Computed values

Compound  Space group  Functional  Remark  Result
FLi3Te  Pm-3m  WC  -  G_Hill 35.13 GPa; Young's modulus (Voigt–Reuss–Hill average) 83.68 GPa; elastic tensor component C11 85.90 GPa; elastic tensor component C12 24.78 GPa; elastic tensor component C44 38.55 GPa; Hill-averaged Poisson ratio 0.191
AlCo3Ga3Ir  Pmmm  PET-OMat-S (machine-learned potential)  -  G_Hill 66.81 GPa; Young's modulus (Voigt–Reuss–Hill average) 178.5 GPa; highest Γ-point phonon frequency of the simulation cell 320.0 cm⁻¹; E_mix (ref. Co3IrAl4 and Co3IrGa4, both Pmmm) 14.12 meV atom⁻¹; Hill-averaged Poisson ratio 0.336; vL (polycrystal) 5.199 km/s
PoRa  Fm-3m  PET-MAD-S 1.6 (machine-learned potential)  -  G_Hill 18.72 GPa; Young's modulus (Voigt–Reuss–Hill average) 45.46 GPa; elastic tensor component C11 67.84 GPa; elastic tensor component C12 5.79 GPa; elastic tensor component C44 13.19 GPa; Hill-averaged Poisson ratio 0.214
CsKSe4Tl2  I422  PET-MAD-S 1.6 (machine-learned potential)  -  G_Hill 11.89 GPa; Young's modulus (Voigt–Reuss–Hill average) 29.99 GPa; highest Γ-point phonon frequency of the simulation cell 194.0 cm⁻¹; E_mix (ref. KTlSe2 and CsTlSe2, both I4/mcm) 12.77 meV atom⁻¹; Hill-averaged Poisson ratio 0.261; vL (polycrystal) 2.538 km/s
Ge3Mo2Si  Cm  MACE-MPA-0 (machine-learned potential)  -  G_Hill 132.6 GPa; Young's modulus (Voigt–Reuss–Hill average) 314.0 GPa; Hill-averaged Poisson ratio 0.184; vL (polycrystal) 6.528 km/s; shear sound speed (polycrystalline) 4.063 km/s; Debye temperature derived from elastic moduli 539.5 K
LaAgMo2O8  I-4  DFT-PBEsol  -  G_Hill 24.43 GPa; Young's modulus (Voigt–Reuss–Hill average) 66.58 GPa; elastic tensor component C11 124.8 GPa; elastic tensor component C12 71.65 GPa
Zn5HgSe4Te2  P31m  Stillinger-Weber (force field)  -  G_Hill 29.68 GPa; Young's modulus (Voigt–Reuss–Hill average) 77.93 GPa; elastic tensor component C11 112.9 GPa; elastic tensor component C12 52.57 GPa; elastic tensor component C13 44.89 GPa; elastic tensor component C33 113.5 GPa
ZrTa2N4  Cmcm  MACE-MPA-0 (machine-learned potential)  -  G_Hill 108.5 GPa; Young's modulus (Voigt–Reuss–Hill average) 285.2 GPa; Hill-averaged Poisson ratio 0.315
C4HfW2Zr  C2/m  PET-MAD-S 1.6 (machine-learned potential)  -  G_Hill 158.7 GPa; Young's modulus (Voigt–Reuss–Hill average) 398.9 GPa; Hill-averaged Poisson ratio 0.257; vL (polycrystal) 6.229 km/s; shear sound speed (polycrystalline) 3.565 km/s; Debye temperature derived from elastic moduli 524.0 K
CdCsF6NiRb  F-43m  MACE-MPA-0 (machine-learned potential)  not the ground state  G_Hill 30.98 GPa; Young's modulus (Voigt–Reuss–Hill average) 78.07 GPa; highest Γ-point phonon frequency of the simulation cell 435.0 cm⁻¹; E_mix (ref. Rb2CdNiF6 and Cs2CdNiF6, both Fm-3m) 1.891 meV atom⁻¹; Hill-averaged Poisson ratio 0.260; vL (polycrystal) 4.368 km/s
HfZrN2  P-6m2  MACE-MPA-0 (machine-learned potential)  -  G_Hill 150.2 GPa; Young's modulus (Voigt–Reuss–Hill average) 375.1 GPa; elastic tensor component C11 462.8 GPa; elastic tensor component C12 139.0 GPa; elastic tensor component C13 131.9 GPa; elastic tensor component C33 507.3 GPa
Au2Co2Cu4Ru  Immm  PET-OMat-S (machine-learned potential)  -  G_Hill 51.32 GPa; Young's modulus (Voigt–Reuss–Hill average) 138.6 GPa; highest Γ-point phonon frequency of the simulation cell 217.0 cm⁻¹; Hill-averaged Poisson ratio 0.351; vL (polycrystal) 4.319 km/s; shear sound speed (polycrystalline) 2.072 km/s
chalcopyrite zinc silicon phosphide  -  HSE12s  -  G_Hill 58.84 GPa; Young's modulus (Voigt–Reuss–Hill average) 145.9 GPa; elastic tensor component C11 148.9 GPa; elastic tensor component C12 61.77 GPa; elastic tensor component C13 68.35 GPa; elastic tensor component C33 146.2 GPa
Mo5Nb4Ti  P4/mmm  PET-OMAD-S (machine-learned potential)  -  G_Hill 44.94 GPa; Young's modulus (Voigt–Reuss–Hill average) 125.0 GPa; elastic tensor component C11 295.5 GPa; elastic tensor component C12 140.5 GPa; elastic tensor component C13 139.4 GPa; elastic tensor component C33 293.3 GPa
PdPbF6  R-3m  PET-MAD-S 1.6 (machine-learned potential)  -  G_Hill 21.49 GPa; Young's modulus (Voigt–Reuss–Hill average) 58.14 GPa; elastic tensor component C11 79.68 GPa; elastic tensor component C12 55.55 GPa; elastic tensor component C13 46.20 GPa; elastic tensor component C33 150.0 GPa
BrCl4Cs2OW  I4mm  PET-MAD-S 1.6 (machine-learned potential)  -  G_Hill 7.01 GPa; Young's modulus (Voigt–Reuss–Hill average) 17.28 GPa; elastic tensor component C11 20.87 GPa; elastic tensor component C12 6.08 GPa; elastic tensor component C13 6.93 GPa; elastic tensor component C33 15.93 GPa